Zr2VAl3 (R-3m); DFT (PBEsol); density of electronic states g(E) within roughly 0.4 eV on either side of the Fermi level 0.902 states/eV per atom
CaAl2Se4 (100) (I422), 14.9 Å thick film; mTASK; E_vac − E_VBM 6.63 eV
RbCl3 (100) (P-1), 16.5 Å thick film; DFT (PBEsol); specific surface energy 0.07 J/m2
Ga7AlTe4Se4 (P3m1), Pb substituting for Ga (site 5 of 7), substituted fraction x = 1/21; rVV10 (remark: doubtful); total spin magnetic moment of the cell 0.261 μB; maximum local spin moment 0.037 μB